Computed values

Compound	Space group	System	Theory	Remark	Result	expt.
orthorhombic ordered ZrBr2.5Cl0.5	Amm2	-	r2SCAN+rVV10	-	calculated widest gap in the density of states around E_F 1.480 eV; calculated energy of the lowest unoccupied state relative to the highest occupied state 0.347 eV	-
orthorhombic Sc3Se2S	Immm	-	MACE-MPA-0 (machine-learned potential)	without LO-TO splitting	maximum zone-center phonon frequency (no LO-TO splitting) 353 cm^-1	-
Hf3ZrTi4As4	Amm2	-	GGA-PBEsol	-	V/N 16.9 Å^3/atom	-
Ga2PAs	-	(0001) film, about 13 Å thick, with In for the outermost Ga	HSE	doubtful: this k-mesh is coarse for a metal	vacuum work function 4.63 eV	-
(11-20) hexagonal lithium sulphide surface	P63/mmc	7.8 Å film	HSE06@PBE	-	E_vac − E_CBM 1.51 eV	-
orthorhombic MoVSe4	Pmma	-	PBEsol+DMFT	-	largest paramagnetic-state d-shell local moment at long times 0.469 μ_B; highest instantaneous on-site magnetic moment of the d electrons 1.886 μ_B	-
rhombohedral LiCo2IO6	R3	-	r²SCAN	doubtful: it includes the strain energy of another functional's geometry	formation energy per atom -1.06 eV/atom	-
Ti2Rh4Ni2B	I4/mmm	(101) surface, 8.8 Å film	GGA-PBEsol	-	electronic density of states near the Fermi level (within about 0.2 eV) 0.964 states/eV per atom	-
trigonal ordered MoS1.75Te0.25	P3m1	neutral S-site vacancy (site 6 of 7), 36-atom cell, from the pure elements	HSE06+D3(BJ)	doubtful: it includes the strain energy of another functional's geometry	E_form 3.92 eV	-
rhombohedral Ti3Pd4	R-3	neutral Ti-on-Pd antisite defect (14-fold site), 28-atom cell	HSEsol	-	electronic density of states near the Fermi level (within about 0.4 eV) 0.650 states/eV per atom	-
monoclinic ordered In0.25Ga0.75As	Pm	Te atom occupying an As lattice site (site 3 of 4), 1 in 16	HSE	-	calculated widest gap in the density of states around E_F 0.613 eV; calculated energy of the lowest unoccupied state relative to the highest occupied state 0.000 eV	In0.25Ga0.75As (alloy, F-43m): band gap 1.18 eV (film, strained on GaAs, optical measurement)
Ti2Rh3Cu	-	film with its surfaces parallel to the (10-10) planes, about 7 Å thick ({211} on the underlying cubic axes), with Au for the outermost Cu	r²SCAN	-	electronic density of states near the Fermi level (within about 0.2 eV) 0.728 states/eV per atom	-
triclinic bismuth orthotantalate	-	Ru atom occupying a Ta lattice site (site 1 of 2), 1 in 4	HSE	doubtful: differences from other cells or methods may come from unequal k-meshes, smearings or other settings	max. atomic spin moment m_s 1.686 μ_B	-
(001) orthorhombic nickel monogermanide surface	Pnma	8.6 Å film	r²SCAN	-	vacuum work function 4.61 eV	-
orthorhombic CaRhO3	Cmcm	-	r²SCAN	-	net spin moment 0.20 μ_B/atom	-
HfS2Cl2	-	Te atom occupying a Cl lattice site in a sheet, 1 in 12	HSE	doubtful	ionization potential (IP) 6.64 eV	-
orthorhombic Mn2Fe4CoNi4Pd	Pmm2	-	PBEsol+DMFT	-	calculated energy gap 0.00 eV	-
NiAu2Zn2	-	film with its surfaces parallel to the (001) planes, about 11 Å thick (on the ordered crystal's own axes)	LDA	-	vacuum work function 4.19 eV	-
monoclinic Sr2AgGe2	C2/m	neutral interstitial C atom, 30-atom cell, from the pure elements	r²SCAN	doubtful: it includes the strain energy of another functional's geometry	E_form 1.95 eV	-
tetragonal Hf2In4Ga	P4/mbm	neutral Ga interstitial, 28-atom cell	GGA-PBEsol	-	589 nm reflectivity 58.31 %; imaginary refractive index (589 nm) 3.663; refractive index at 193 nm 0.830; imaginary refractive index (193 nm) 2.575	-
rhombohedral Co2Cu3Al2	R3m	-	r²SCAN	-	lattice constant a 2.619 Å; unit-cell parameter c 43.20 Å; ρ 7.035 g/cm³; mean nearest-neighbor separation 2.534 Å; shortest interatomic distance d_min 2.465 Å	-
KNaAl2Si2	P4mm	neutral Na vacancy, 48-atom cell, from the pure elements	r2SCAN+D4	-	E_form 0.93 eV	-
Ca2PdIn	P4/mmm	-	r²SCAN	doubtful: the k-mesh, or the interpolation on it, may be too coarse	lattice constant a 3.544 Å; unit-cell parameter c 7.909 Å	-
orthorhombic AuRhGeS4	Imma	-	HSE	-	formation energy per atom -0.43 eV/atom	-